Simulation summary

ZrPd2Ga (P6_3/mmc, No. 194)
functional: DFT-r2SCAN
cell volume per atom: 17.0 Å³/atom

ordered HgSn0.5Si0.5Bi2 (I-4, No. 82)
functional: DFT-r2SCAN
cell volume per atom: 36.2 Å³/atom

BaTa2S6 (P-31m, No. 162)
functional: SevenNet-l3i5 (machine-learned potential)
G_VRH: 10.69 GPa
E_VRH: 29.22 GPa
stiffness matrix element C11: 78.33 GPa
stiffness matrix element C12: 46.56 GPa
stiffness matrix element C13: 23.40 GPa
stiffness matrix element C33: 33.41 GPa

Mg3Cd3SeTe5 (P3m1, No. 156)
functional: PET-MAD-S 1.6 (machine-learned potential)
remark: without LO-TO splitting
highest-frequency Γ mode without LO–TO splitting: 284 cm-1